Crystal, Space group, Method, Resistivity of a square wire of width 8 nm at room temperature [μΩ cm]
SrPt3P, "P4mm, No. 99", DFT (PBEsol), 29.8
KBa2Ge2Cl, "Cmmm, No. 65", DFT (PBEsol), 62.5
NaRuAs, "P4/nmm, No. 129", DFT (PBEsol), 33.6
PtGa, "Pnma, No. 62", DFT (PBEsol), 17.2
NaCu2P2, "I4/mmm, No. 139", DFT (PBEsol), 25.8
CaPtGe, "I41md, No. 109", DFT (PBEsol), 102.1
Os2Au3Al3, "P4/mmm, No. 123", DFT (PBEsol), 19.0
Ba2Pt, R-3m, DFT (PBEsol), 63.6
KRu2As2, I4/mmm, DFT (PBEsol), 26.9
Os2Be7Si2B, "R3m, No. 160", DFT (PBEsol), 76.5
La3GaN, "R-3c, No. 167", DFT (PBEsol), 76.8
MAX-phase niobium gallium carbide, -, DFT (PBEsol), 27.1
Li7B2, "P-6m2, No. 187", DFT (PBEsol), 18.3
MgHf, P4/nmm, DFT (PBEsol), 30.5
YMgZn2, Fm-3m, DFT (PBEsol), 23.9
SrPtAs, P63/mmc, DFT (PBEsol), 43.3
Lu3Si3B2H, "P-62m, No. 189", DFT (PBEsol), 48.0
ullmannite-type PdSbS, "P213, No. 198", DFT (PBEsol), 107.9
RbCu4PoS2, P4/mmm, DFT (PBEsol), 38.6
ZrBe2, P63/mmc, DFT (PBEsol), 63.4
Pt2CuZn, "Fm-3m, No. 225", DFT (PBEsol), 28.9
NiAs-type platinum monobismuthide, "P63/mmc, No. 194", DFT (PBEsol), 21.0
Zr2Ge2SbTe, "P4mm, No. 99", DFT (PBEsol), 50.0
KBe2Sb2, "I4/mmm, No. 139", DFT (PBEsol), 27.7
CsCl-type rhodium aluminide, -, DFT (PBEsol), 35.2
YbNiAl4, "Cmcm, No. 63", DFT (PBEsol), 16.6
AcOsN2, "P4/mmm, No. 123", DFT (PBEsol), 10.4
Th2TcAl3, R-3m, DFT (PBEsol), 56.6
Mg2Hg, "P-62m, No. 189", DFT (PBEsol), 20.7
BaCu, P63/mmc, DFT (PBEsol), 47.4
CsNaHg4, "P6/mmm, No. 191", DFT (PBEsol), 61.6
ScPtZn, "Cmcm, No. 63", DFT (PBEsol), 18.5